Computed values

According to DFT-r2SCAN, the (110) facet of alpha-BW [I4₁/amd] (d_slab = 4.4 Å) has a work function of 4.63 eV.
At the DFT-PBE level, the (112̄0) facet of PdSeTe [P3m1] (d_slab = 7.8 Å) shows a work function of 4.67 eV.
Experiment gives NTa (phase not stated) a work function of 4.3 eV (film, approximate, gate metal). At the WC level, the (112̄0) facet of WC-type NTa (d_slab = 5.9 Å) shows a work function of 4.13 eV.
Measurements on Si (Fd-3m) find a work function of 4.85 eV (single crystal, (001) face, 2x1 reconstructed clean surface). According to DFT (LDA), the (001) surface of beta-tin Si [I41/amd] (4.6 Å film) has a work function of 3.98 eV.
In experiments on CoSi (P213), the work function is 4.87 eV (polycrystal). According to DFT-PBE, the (001) facet of B20 CoSi (d_slab = 8.8 Å) has a work function of 4.52 eV.
At the DFT-PBEsol level, a slab model of the (111) surface of Mo (≈8 Å thick, Mo → Fe substitution at the outermost Mo sites) shows a work function of 4.40 eV.
At the DFT-PBEsol level, the (100) facet of Cu3Ti-type Cu₃Sn (d_slab = 6.4 Å) shows a work function of 4.66 eV.
According to DFT-PBE, the neutral Bi_Te defect (6-fold site) in a sheet of Bi₂Te₃ (supercell of 35 atoms) has a work function of 5.20 eV.